Within HSE06, the (110) facet of V₃Rh₂ [I4/mmm] (8.3-Å-thick slab) is found to have a vacuum work function of 4.65 eV.
The (010) facet of Sc₆BiSe₃ [P2₁/m] (5.8-Å-thick slab) was studied in PBEsol, where its surface energy per unit area equals 1.00 J m⁻².
The (110) facet of LiBi₃O₄At₂ [Amm2] (5.9-Å-thick slab) was studied in r2SCAN+D3(BJ), where its IP equals 4.67 eV.
Within r2SCAN+SOC, the (001) surface of ScPdP [Pnma] (11.2 Å film) is found to have a vacuum work function of 3.08 eV.
Within mBEEF, the (110) facet of Ag₂PdO₂ [C2/m] (11.3-Å-thick slab) is found to have an electron affinity (EA) of 5.18 eV.
The (112̄0) facet of hexagonal lanthanum oxysulfide (8.0-Å-thick slab) was studied in PBEsol, where its surface energy per unit area equals 0.96 J m⁻².
Within r2SCAN, the (110) facet of MgZrPd₂ [P4/mmm] (9.1-Å-thick slab) is found to have a surface energy per unit area of 1.28 J m⁻².
Within WC, Ba₂PtAl [R3m] (remark: doubtful: it relaxed to a cell whose proportions differ from the given one's by over 8%; without LO-TO splitting) is found to have a highest phonon wavenumber at q = 0 (without LO–TO splitting) of 277 1/cm.
Si substituting for Al in CaAl2Se4 [Cccm] (1 in 12) was studied in r2SCAN+D4, where its energy of substitution equals 3.00 eV.
Within PET-OMat-S (machine-learned potential), TiNbMoCo [Imm2] is found to have an average volume per atom of 15.3 Å³/atom.
Within r2SCAN, Ag incorporated on the Cu sublattice (Ag_Cu) in Ca₂Pt₃CuGa₄ [P4̄m2] (1 out of 4) is found to have an a of 4.261 Å, a c of 10.30 Å, an average bond length at the dopant site (4 nearest neighbors) of 2.607 Å and a ΔV/V (per-atom volumes) of 0.750 %.
Within r2SCAN, Sn incorporated on the Pd sublattice (Sn_Pd) in PdAl₂ [Fm3̄m] (1 out of 16) (remark: doubtful) is found to have an average DOS within approximately ±0.4 eV of the Fermi level of 0.326 states/eV per atom.
Within HSE06, a neutral vacant Ru site (Va_Ru) (site 1 of 3) in La₂Ru₃CoGa₄ [P4̄m2] (30-atom supercell, referenced to the pure elements) (remark: doubtful: it includes the strain energy of another functional's geometry) is found to have a defect formation energy of 0.63 eV.
Within SevenNet-0 (machine-learned potential), MgNi5P2 [Immm] (remark: without LO-TO splitting) is found to have a highest phonon wavenumber at q = 0 (without LO–TO splitting) of 384 1/cm.
Within r2SCAN+rVV10, Y₃PdAg₂ [P4/mmm] is found to have an average DOS within approximately ±0.4 eV of the Fermi level of 0.681 states/eV per atom.
Os substituting for Fe (site 2 of 4) in Fe13Ge3 [Pm-3m] (1 in 26) was studied in r2SCAN, where its average DOS within approximately ±0.4 eV of the Fermi level equals 0.688 states/eV per atom, its spin polarization around the Fermi energy equals -37.49 %, its total spin magnetic moment of the cell equals 64.14 μ_B and its highest spin magnetic moment among all atomic sites equals 2.871 μ_B.
Within r2SCAN+D3(BJ), a neutral vacant N site (Va_N) (site 1 of 7) in Sc₃InAl₃N₇ [Cm] (42-atom supercell, referenced to the pure elements) is found to have a defect formation energy of 3.99 eV.
The (110) surface of ScTi4Rh5 [P4/mmm] (8.4 Å film) was studied in r2SCAN, where its surface energy per unit area equals 1.85 J m⁻².
Within HSE06, TiV₅ [Cmmm] (remark: doubtful: it includes the strain energy of another functional's geometry) is found to have a formation enthalpy of 0.06 eV/atom.
The (112̄0) facet of Y₂CuAs₂ [P6₃/mmc] (6.1-Å-thick slab) was studied in PET-MAD-S 1.6 (machine-learned potential), where its surface energy per unit area equals 1.34 J m⁻².
A neutral vacant C site (Va_C) in Sc₄CSe₃ [Cmmm] (supercell size: 32 atoms) was studied in r2SCAN+D3(BJ)-ATM, where its average DOS within approximately ±0.4 eV of the Fermi level equals 0.401 states/eV per atom.
Within LDA, a neutral vacant Zn site (Va_Zn) in Ti₃ZnO [Cmcm] (30-atom supercell, referenced to the pure elements) (remark: doubtful: it includes the strain energy of another functional's geometry) is found to have a defect formation energy of 2.59 eV.
A (110) film of La2AuGe (about 10 Å thick (on the ordered crystal's own axes)) was studied in PBEsol, where its average DOS within approximately ±0.2 eV of the Fermi level equals 0.879 states/eV per atom.
Neutral interstitial O (Oᵢ) in ZrTa₂AlC₂ [P6₃/mmc] (48-atom supercell, referenced to the pure elements) was studied in SevenNet-0 (machine-learned potential), where its defect formation energy equals -1.96 eV.